amorphous InGaZnO4, O atom (bonded to 2 In, 1 Ga and 1 Zn; 3.86 Å from the defect) at an O vacancy holding two H (charge +2; as one H on metal and a hydroxyl; the missing O was bonded to 2 In, 1 Ga and 1 Zn; nearest metals In at 2.0 Å, Zn at 2.1 Å, Ga at 2.3 Å, In at 2.8 Å and Zn at 3.2 Å) by HSE06 on r²SCAN geometries (remark: such values missed their lab check; a learned potential made the glass) -> ¹⁷O C_Q -2.51 MHz
amorphous In-Ga-Zn-O (In:Ga:Zn = 1:1:2), O atom (bonded to 1 In, 1 Ga and 1 Zn; 3.91 Å from the defect) at an O vacancy (charge 0; the missing O was bonded to 1 In, 1 Ga and 1 Zn; nearest metals Ga at 1.4 Å, In at 1.8 Å, Zn at 2.4 Å, Zn at 3.2 Å and Zn at 3.3 Å) by HSE06 on r²SCAN geometries (remark: such values missed their lab check; a learned potential made the glass) -> ¹⁷O C_Q 5.55 MHz
amorphous In-Ga-Zn oxide (In:Ga:Zn = 1:3:6), O atom (bonded to 4 Zn; 3.27 Å from the defect) at interstitial H (charge +1; as a hydroxyl; nearest metals Zn at 2.4 Å, Zn at 2.5 Å, Zn at 2.7 Å, Ga at 2.9 Å and In at 2.9 Å) by r2SCAN meta-GGA (remark: such values missed their lab check; a learned potential made the glass) -> ¹⁷O C_Q -0.48 MHz, η$_{Q}$ 0.87
amorphous In-Ga-Zn oxide (In:Ga:Zn = 2:1:1), O atom (bonded to 2 In and 2 Zn; 3.18 Å from the defect) at an O vacancy holding two H (charge 0; as two H on metals; the missing O was bonded to 2 In and 2 Zn; nearest metals Zn at 2.0 Å, In at 2.1 Å, In at 2.2 Å, Zn at 2.5 Å and Zn at 3.4 Å) by r2SCAN meta-GGA (remark: such values missed their lab check; a learned potential made the glass) -> ¹⁷O C_Q -3.70 MHz, η$_{Q}$ 0.42
amorphous In-Ga-Zn-O (In:Ga:Zn = 1:3:2), O atom (bonded to 1 In, 1 Ga and 2 Zn; 3.97 Å from the defect) at an O vacancy (charge +2; the missing O was bonded to 1 In, 1 Ga and 1 Zn; nearest metals Zn at 2.4 Å, In at 2.9 Å, Ga at 3.2 Å, Ga at 3.3 Å and Ga at 3.4 Å) by HSE06 on r²SCAN geometries (remark: such values missed their lab check; a learned potential made the glass) -> ¹⁷O C_Q -2.39 MHz
amorphous In-Ga-Zn-O (In:Ga:Zn = 4:2:3), O atom (bonded to 2 In, 1 Ga and 1 Zn; 3.04 Å from the defect) at interstitial H (charge -1; as H on metal; nearest metals Zn at 1.8 Å, In at 1.9 Å, Zn at 3.0 Å, Zn at 3.1 Å and In at 3.2 Å) by r2SCAN meta-GGA (remark: such values missed their lab check; a learned potential made the glass; usually not the lowest form at this charge) -> ¹⁷O C_Q 2.60 MHz, η$_{Q}$ 0.86